First-principles data

Within DFT-HSE06, Nb_{i} in diamond cubic Si (charge +1, spin 1, about C3v symmetry, nucleus: Si with 4 Si at 2.35 to 2.36 Å, 4.52 Å from the atom with the most spin, mean of 3 alike) (remark: sensitive to the k-mesh; the isotropic part lacks core polarization) is found to have a ²⁹Si principal hyperfine coupling constant (smallest in magnitude) of 4.29 MHz, an intermediate-magnitude principal value of the ²⁹Si hyperfine tensor of 4.47 MHz and a largest-magnitude principal value of the ²⁹Si hyperfine tensor of 5.23 MHz. Within RPBE//r²SCAN+rVV10, the reaction Zr* + 4 F* + 2 pyridine(g) → Zr vacancy + ZrF4(py)2(g) (py = pyridine) at a top Zr atom (originally bonded to 6 F) on β-ZrF4(100) (1.54 nm² cell) (remark: not checked against measurements) is found to have a net reaction energy per atom removed of -0.43 eV. Within DFT-r2SCAN, an O atom (bonded to 1 In, 1 Ga and 2 Zn; 3.13 Å from the defect) at interstitial H (charge -1; as a hydroxyl; nearest metals Zn at 2.3 Å, Zn at 2.3 Å, Ga at 2.5 Å, Ga at 2.8 Å and In at 3.0 Å) in amorphous 1:1:2 indium-gallium-zinc oxide (remark: such values missed their lab check; a learned potential made the glass; metals trap two of the electrons, and in HSE06 such forms are almost never as stable as charge +1) is found to have a nuclear quadrupole coupling constant C_Q of ¹⁷O of -2.04 MHz and an electric field gradient asymmetry parameter of 0.35. Within DFT (LDA), wurtzite ZnO with Mg on 16.7% of the cation sites ((0001) film at 0% biaxial strain, one quasi-random Zn40Mg8O48 cell) (remark: not checked against measurements) is found to have an ε⊥(0) relative to c at fixed strain of 8.33 and a static dielectric constant along c at fixed strain of 9.17. Pt_{Zr} in monoclinic ZrO2 (charge -2, atom: Zr with 7 O at 1.96 to 2.30 Å, 4.1 Å from the defect) was studied in DFT-r2SCAN, where its ground-state partial charge on zirconium from Bader analysis equals 2.63 e and its Bader charge difference Δq of Zr (defective minus pristine crystal) equals -0.03 e. S-for-Rh substitution at the Σ5 (310)[001] symmetric tilt grain boundary in RhAl of CsCl type (one impurity atom per 0.84 nm²) was studied in RPBE (remark: not checked against measurements), where its Rice-Wang embrittlement energy per solute atom, signed negative for embrittlers and positive for cohesion enhancers, solute at its lowest-energy site on either fracture surface equals -2.60 eV. Rh adatom on a free-standing 1H-WS2 monolayer containing a single top-layer S vacancy was studied in HSE06+rVV10 on r²SCAN+rVV10 geometries (remark: not checked against measurements), where its energy barrier for penetration through the sheet from above, measured from the landing site equals 5.93 eV and its through-sheet diffusion barrier from below, starting at the landing site equals 3.78 eV. the removal of NH2 from gaseous WF3(NH2) to leave WF3 was studied in ωB97M-V//ωB97X-D3(BJ) (remark: not checked against measurements; a ground state's spin is unsure), where its D_0 equals 3.81 eV.